Computed values

Ba3Mg4O7 (No. 71) / DFT (PBEsol) / average volume per atom 16 Å^3/atom